First-principles data

- amorphous HfO2 with 6.7 OH per nm², after adsorbing 1.7 HF per nm², 1.20 nm² cell: r2SCAN+rVV10 (remark: a rebuilt layer, which a real surface needn't reach; from a provisional projection; one patch of a glass that a learned potential made) mean ICOHP of the intact back bonds to Hf before the modification (surface O bonded to 1 H of the added atoms) -4.53 eV, mean ICOHP of the intact back bonds to Hf after the modification (surface O bonded to 1 H of the added atoms) -3.08 eV